Compound & Space group & Case & Method & Remark & Result \\
\hline
monoclinic HfO2 & P21/c & Nb on Hf's site next to Sn on Hf's site, charge -2, spin 1/2, about C1 symmetry, nucleus: Sn with 3 O at 2.15 to 2.25 Å, part of the defect, 3.22 Å from the atom with the most spin & PBEsol on HSE06 geometries & the isotropic part lacks core polarization & isotropic ¹¹⁹Sn hyperfine coupling a 297 MHz; axial ¹¹⁹Sn hyperfine coupling b (A∥ = a + 2b) -1.92 MHz \\
pristine MgO(100) & - & N atom (bonded to 2 C and Si, and to Mg of the surface; one of 2 alike) of intact adsorbed SiMe2(NMe2)2, coverage 0.71 per nm² & r2SCAN ΔSCF on r2SCAN+rVV10 geometries & not checked against measurements & core-level N 1s binding-energy shift (relative to N bonded to 2 C and Si in gaseous SiMe2(NMe2)2) 0.33 eV; initial-state part of the N 1s shift (relative to N bonded to 2 C and Si in gaseous SiMe2(NMe2)2) 1.27 eV; final-state (screening) part of the N 1s shift (relative to N bonded to 2 C and Si in gaseous SiMe2(NMe2)2) -0.94 eV \\
the second transition state in the aqueous cleavage of the Si-O bond of Si-OH at a corner of the cube Si8O12, whose other corners bear H (a cluster model of SiO2) by F⁻ & - & 3 further explicit waters, etchant at 1 mol/L, associative path; at this point: Si-O breaks & B3LYP-D4/C-PCM & - & Si-O distance (bond to the leaving group) 2.732 Å; magnitude of the imaginary frequency 91 cm-1 \\
InGaZnO$_{4}$ (amorphous, surface OH: 6.9 nm⁻²) & - & band of the bend of OH bonded to Ga (the lower in wavenumber of 2 such; one mode per cell) at the reacting site after the step O-H* + AlMe3 → O-AlMe2* + CH4, 1.2 nm² cell & r2SCAN+rVV10 & not checked against measurements; one small patch, and a learned potential made the glass; the product may have lower forms & infrared intensity (per cell, field normal to the surface) 22 km/mol \\
amorphous InGaO_x (In/Ga = 2/1) & - & Ga atom (bonded to 4 O; 3.49 Å from the defect) at an O vacancy (charge 0; the missing O was bonded to 4 In; nearest metals In at 1.8 Å, In at 1.9 Å, In at 2.4 Å, In at 2.5 Å and Ga at 3.5 Å) & LAK on r2SCAN geometries & such values missed their lab check; a learned potential made the glass & quadrupole coupling C_Q of ⁷¹Ga 23.5 MHz \\
InAlP2 & P-4m2 & Y on In's site & DD-RSH-CAM & - & distance from the Y atom to its nearest neighbour, P (charge 0) 2.65 Å; displacement of the Y atom from the lattice site (charge 0) 0.02 Å \\
hydroxylated monoclinic ZrO2(-111), with 4.5 bridging OH per nm² & - & reaction O-H* + TaCl5 → O-TaCl4* + HCl (first ligand exchange), 1.33 nm² cell & HSE06-D3(BJ)//r2SCAN+rVV10 & r2SCAN+rVV10 missed its lab check on barriers; the saddle covers only part of the step & transition-state energy (relative to the separated reactants) -2.61 eV; overall barrier (largest rise from any state to a later one, desorption included) 1.19 eV \\
amorphous GaZnO_x (Ga/Zn = 1/1) & - & Zn atom (bonded to 4 O; 2.78 Å from the defect) at interstitial H (charge -1; as H on metal; nearest metals Zn at 1.6 Å, Zn at 2.2 Å, Zn at 2.4 Å, Zn at 2.8 Å and Ga at 2.8 Å) & r2SCAN meta-GGA & not checked against measurements; a learned potential made the glass; usually not the lowest form at this charge; includes a lasting rearrangement of the glass; without the cell's charged background, about 0.2 eV higher per unit of positive charge; with the core hole its sign may differ & initial-state Zn 1s binding-energy shift (relative to its element's mean in the defect-free film) 0.17 eV; initial-state Zn 1s binding-energy shift (relative to the same atom without the defect) -0.28 eV \\
SiH2CH3 adsorbed on Si-terminated C54-TiSi2(111) precovered with 3.7 N(CH3)2 per nm² & - & 1.36 nm² cell & optB88-vdW//rev-vdW-DF2 & the same calculation in rev-vdW-DF2 missed its lab check on clean surfaces & formation energy (against CH4(g), SiH4(g) and H2(g)) 0.19 eV; change in adsorption energy from the clean surface (positive if weaker) 0.43 eV \\
the reaction HCHO* → HCO* + H* on Ru(0001) precovered with 2.9 CH2CHCH2 per nm² & - & 1.02 nm² cell & rev-vdW-DF2 & this method missed its lab check on clean surfaces' barriers; an adsorbed state may be short-lived & reverse activation barrier from the separately adsorbed products 0.54 eV \\
amorphous GaZnO_x (Ga/Zn = 2/1) & - & Ga atom (bonded to 4 O; 2.99 Å from the defect) at interstitial H (charge -1; as a hydroxyl; nearest metals Ga at 2.5 Å, Zn at 2.5 Å, Zn at 2.5 Å, Ga at 3.0 Å and Ga at 3.0 Å) & r2SCAN meta-GGA & such values missed their lab check; a learned potential made the glass; metals trap two of the electrons; includes a lasting rearrangement of the glass & quadrupole coupling C_Q of ⁷¹Ga -16.4 MHz; field-gradient asymmetry η 0.79 \\
wurtzite AlN & - & vanadium replacing Al, charge 0, spin 1, about C3v symmetry, nucleus: Al with 4 N at 1.88 to 1.90 Å, 3.13 Å from the atom with the most spin, mean of 6 alike & HSE06 hybrid DFT & - & quadrupole coupling eQVzz/h of ²⁷Al 1.75 MHz; field-gradient asymmetry η 0.41; net spin on the atom (in its Voronoi cell) 0.005 electrons; net s spin on the atom (in its PAW sphere) 0.002 electrons; net p spin on the atom (in its PAW sphere) 0.002 electrons \\
CF$_{3}$ on the hydroxylated (001) facet of anatase-phase TiO$_{2}$ carrying 4.7 terminal OH groups per nm² & - & coverage 0.78 per nm², reacted: split into COF2 (with O from the surface, unbound) and F (on Ti), 1 C-F bond opened & r2SCAN+rVV10 & not checked against measurements; electrons probably enter the slab's conduction band, so it's sensitive to the cell and method; the real surface's reconstruction is left out; other products may be lower & reactive adsorption energy from the gas (negative if exothermic) -2.27 eV \\
amorphous Ga-Zn oxide (Ga:Zn = 1:5) & - & hydroxyl's O at interstitial H (charge -1; with two electrons trapped on metals) & HSE06 on r2SCAN geometries & such values missed their lab check; a learned potential made the glass; some sites may ionize in a larger cell; most sites include a lasting rearrangement of the glass; most sites are probably less stable than at charge +1 & size of the quadrupole coupling C_Q of ¹⁷O (mean over 30 sites) 5.39 MHz; size of the quadrupole coupling C_Q of ¹⁷O (lowest of 30 sites) 2.85 MHz; size of the quadrupole coupling C_Q of ¹⁷O (highest of 30 sites) 7.30 MHz; scatter (1σ) of the size of the quadrupole coupling C_Q of ¹⁷O (over 30 sites) 1.10 MHz; size of the quadrupole coupling C_Q of ¹⁷O (mean over the 5 sites where it's bonded to 1 Ga and 1 Zn) 6.04 MHz; size of the quadrupole coupling C_Q of ¹⁷O (mean over the 3 sites where it's bonded to 1 Ga and 2 Zn) 5.51 MHz \\
clean Al(111) surface after addition of 3.6 Br/nm² & - & recoil ejection of AlBr from the surface, kick along the outward normal to the group AlBr as a whole, which has 6 Al-Al bonds to the surface and whose Al lies 2.35 Å below the highest atom, 0.83 nm² cell at 0 K & r2SCAN+rVV10 on r2SCAN geometries & the same calculation in r2SCAN missed its lab check on differences between elements' cohesive energies & frozen-atom removal energy (to take neutral AlBr far away with every atom frozen) 2.74 eV \\
GaN (space group P6_3mc) doped with 6.1×10²⁰ cm⁻³ of Cl replacing 1.39% of the N atoms & - & periodic array of neutral dopants, at the undoped r2SCAN lattice, no spin-orbit coupling & TASK on r2SCAN geometries & not checked against measurements & Fermi level above the conduction band edge 1.322 eV \\
zinc-blende ZnTe & - & Sb replacing Zn ($\mathrm{Sb_{Zn}}$), net spin 1 μB at charge +2 and 0 μB at charge +1 & r2SCAN meta-GGA & one charge would lose its carrier to a band; such barriers missed their lab check, and real ones can be far lower & classical capture barrier from the configuration-coordinate curves (hole capture at charge +1) 0.14 eV; Marcus capture barrier (hole capture at charge +1) 0.14 eV \\
N on Si's site with added H near the interface of SiO2 on Si(001) (model 2) & - & 8.3 Å into the Si from interface 1 & r2SCAN meta-GGA & one site in one model; the passivant doesn't stay bonded at the defect; this method missed its lab check & Si-H bond length (charge state 0) 1.471 Å; harmonic Si-H stretch wavenumber (charge state 0) 2272 cm-1; anharmonic Si-H stretch wavenumber (charge state 0) 2180 cm-1; harmonic Si-D stretch wavenumber (charge state 0) 1635 cm-1; anharmonic Si-D stretch wavenumber (charge state 0) 1588 cm-1 \\
cubic In$_{2}$O$_{3}$ & - & As replacing O ($\mathrm{As_{O}}$), net spin 1 μB at charge +4 and 0 μB at charge +3 & HISS & it has rearranged away from the named sites; one charge is never the lowest (negative U); the host also self-traps holes; such barriers missed their lab check, and real ones can be far lower & classical capture barrier from the configuration-coordinate curves (hole capture at charge +3) 0.23 eV; Marcus capture barrier (hole capture at charge +3) 0.15 eV \\
ZB GaAs & - & pair made of Sn replacing Ga and O replacing As ($\mathrm{Sn_{Ga}}$–$\mathrm{O_{As}}$), charge +1, spin 1/2, about C3v symmetry, nucleus: O with 3 Ga at 2.02 to 2.03 Å, part of the defect, 2.97 Å from the atom with the most spin & r2SCAN on HSE06 geometries & this charge is never the stable one & quadrupole coupling eQVzz/h of ¹⁷O 6.24 MHz; net spin on the atom (in its Voronoi cell) 0.102 electrons \\
Rh & Fm-3m & kink in the step along [011] on the (100) surface, unreconstructed, from the vicinal (11 -2 1) surface with kinks 8.0 Å apart and terraces 9.8 Å wide, mean over the Rh atoms with 8 neighbours within 3.20 Å & GGA-PBEsol & - & outward displacement from the bulk site (normal to the vicinal surface) -0.09 Å; mean change in its bond lengths from the bulk -1.2 %; centre of its occupied d states (relative to the Fermi level) -2.42 eV \\
ordered Hf$_{0.5}$Zr$_{0.5}$O$_{2}$ & Pc, no. 7 & pair made of Ta replacing Hf and F replacing O ($\mathrm{Ta_{Hf}}$–$\mathrm{F_{O}}$), polar orthorhombic phase, Hf and Zr in alternate (001) planes, charge -1, spin 1/2, on the O site with 2 Hf and 2 Zr at a mean 2.19 Å, about C1 symmetry, nucleus: Zr with 6 O at 1.99 to 2.29 Å and 1 F at 2.33 Å, 3.88 Å from the atom with the most spin & r2SCAN on HSE06 geometries & hardly checked against measurements for such a metal; this charge is never the stable one; the isotropic part is numerically unsure by about 3 MHz; the isotropic part lacks core polarization; in a test radical the isotropic part was over 25% off the all-electron value & isotropic ⁹¹Zr hyperfine coupling a -7.12 MHz \\
cubic BN & - & Cr in an interstitial position ($\mathrm{Cr_{i}}$), neutral & r2SCAN meta-GGA & - & distance from Cr to B (the nearest B) 1.80 Å; distance from Cr to B (the 2nd to 3rd nearest B) 1.81 Å; distance from Cr to B (the 4th nearest B) 1.84 Å; distance from Cr to N (the 2 nearest N) 1.95 Å; distance from Cr to N (the 3rd nearest N) 1.96 Å; distance from Cr to N (the 4th nearest N) 1.98 Å \\
amorphous InZnO_x (In/Zn = 1/5) & - & O atom (bonded to 4 Zn; 3.64 Å from the defect) at an O vacancy holding two H (charge 0; as two H on metals; the missing O was bonded to 4 Zn; nearest metals Zn at 1.9 Å, Zn at 1.9 Å, Zn at 2.3 Å, Zn at 2.4 Å and Zn at 3.1 Å) & HSE06 on r2SCAN geometries & such values missed their lab check; a learned potential made the glass & quadrupole coupling C_Q of ¹⁷O -2.78 MHz \\
Ge(110), with one H on each top Ge atom & - & etch step (*Ge)(*GeH)2Ge• + PF5(g) → (*Ge)(*GeH)2GeF + PF4(g) (the dangling bond taking F from PF5), 1.36 nm² cell & r2SCAN+rVV10 & - & length of the new Ge-F bond in the product 1.78 Å \\
2H-MoS2 (P63/mmc) with Ta on 3.12% of the Mo sites (5.8×10²⁰ cm⁻³) & - & bulk layered crystal, periodic array of neutral dopants, at the undoped r2SCAN+rVV10 lattice, no spin-orbit coupling & r2SCAN on r2SCAN+rVV10 geometries & the same calculation in HSE06 missed its lab check & theoretical change in the band gap on doping (between the host-like band edges) -0.033 eV \\
ordered In$_{0.125}$Al$_{0.875}$N & Cm, no. 8 & Pt replacing In ($\mathrm{Pt_{In}}$), an ordered alloy & r2SCAN with HSE06 band edges & spin-orbit coupling matters here, and is left out; less sure for a partly filled d or f shell; the host's gap may be too narrow & transition level above valence band (+2/+1) 0.89 eV; transition level below conduction band (+2/+1) 3.64 eV; transition level above valence band (+1/0) 1.66 eV; transition level below conduction band (+1/0) 2.87 eV; transition level above valence band (0/-1) 2.87 eV; transition level below conduction band (0/-1) 1.66 eV \\
MoP & P-6m2 & dissolved Ag, rich limits set by the pure elements or spontaneous vacancies, ignoring other compounds & RPBE on r2SCAN geometries & the same calculation in r2SCAN missed its lab check; this route is in doubt & equilibrium activation energy of diffusion by Mo vacancies, from its most stable site (Mo-rich) 6.15 eV; equilibrium activation energy of diffusion by Mo vacancies, from its most stable site (P-rich) 4.31 eV \\
gaseous Ga(vinyl)3 & - & name: trivinylgallium & binary-encounter-Bethe (BEB) theory on Hartree-Fock orbitals with an ωB97M-V threshold & this method missed its lab check & peak total electron-impact ionization cross section 17.9 Å² \\
Au on W's site in amorphous WSi2 & - & mean over sites & RPBE on r2SCAN geometries & not checked against measurements; a learned potential made the glass; sites were chosen for an easy hop of the host's atom & barrier to hop into a neighbouring W vacancy 0.73 eV \\
Mg-doped, O-deficient tetragonal Hf$_{0.5}$Zr$_{0.5}$O$_{2}$ (P42/nmc) with Mg on 6.25% of cation sites and compensating vacancies on 3.12% of O sites & - & clamped to the polar phase's (111) plane at 0% biaxial strain, in its own lowest orientation, one quasi-random Hf15Zr15Mg2O62 cell & DFT-LDA & the same calculation in r2SCAN+rVV10 missed its lab check; the tetragonal cell is distorted, and is tetragonal only on average & energy relative to the polar Pca21 film -10.2 meV per formula unit \\
O$_{2}$* → 2 O* on acac-precovered Ir(111) (3.1 acac/nm²) & - & 1.61 nm² cell, acac: acetylacetonate & RPBE//rev-vdW-DF2 & the layer has a lower arrangement that the search missed; counts from the reactant's rearranged layer; the search may have missed a lower arrangement of the layer; the clean surface's cell may differ in width & energy of the transition state less that on the clean surface, both relative to the gas 0.53 eV \\